Simulation summary

Q: What does r2SCAN+U give for CoInGaO4 (space group Imma) (at 300 K)?
A: The median mean free path of heat carriers is 180 nm, the median velocity of the phonons responsible for heat conduction is 3.4 km s⁻¹ and the median lifetime of the phonons responsible for heat conduction is 46 ps.

Q: What does r²SCAN give for famatinite-type Cu3AsSe4 (at 300 K)?
A: The median mean free path of heat carriers is 70 nm, the median velocity of the phonons responsible for heat conduction is 2.2 km s⁻¹ and the median lifetime of the phonons responsible for heat conduction is 28 ps.

Q: What does r²SCAN give for barium oxide (space group P6_3/mmc, #194) (at 300 K)?
A: The median mean free path of heat carriers is 4.2 nm, the median velocity of the phonons responsible for heat conduction is 2.0 km s⁻¹ and the median lifetime of the phonons responsible for heat conduction is 2.5 ps.

Q: What does r²SCAN give for La3AlVS7 (space group P6_3, #173) (at 300 K)?
A: The median mean free path of heat carriers is 52 nm, the median velocity of the phonons responsible for heat conduction is 2.4 km s⁻¹ and the median lifetime of the phonons responsible for heat conduction is 15 ps.